Computed values

strontium indium phosphide SrIn2P2 (P2_1/m, No. 11) / r2SCAN+rVV10 / bulk modulus 49 GPa
C12H12BiCl3N2 (P-1) / r2SCAN+rVV10 / bulk modulus 17 GPa
scandium selenide Sc2Se3 (C2/m, No. 12) / DFT-r2SCAN / bulk modulus 52 GPa
iridium silicide Ir3Si4 (Pnma, No. 62) / DFT-r2SCAN / bulk modulus 217 GPa
strontium palladium gallium silicide Sr2Pd4GaSi3 (P-4m2, No. 115) / DFT-r2SCAN / bulk modulus 102 GPa
MnGa2AsO8 (Cmmm, No. 65) / r2SCAN+U / bulk modulus 210 GPa
Gd-Pt compound Gd2Pt (Pnma, No. 62) / DFT-r2SCAN / bulk modulus 70 GPa
Mg2PdZn3 (R-3m) / DFT-r2SCAN / bulk modulus 93 GPa
potassium scandium fluoride KSc2F7 (Cmmm, No. 65) / DFT-r2SCAN / bulk modulus 82 GPa
Cr3GeN (P-421m) / DFT-r2SCAN / bulk modulus 126 GPa
scandium aluminum arsenide Sc6AlAs2 (P-62m, No. 189) / DFT-r2SCAN / bulk modulus 80 GPa
palladium platinum antimonide Pd2PtSb (P4/mmm, No. 123) / DFT-r2SCAN / bulk modulus 176 GPa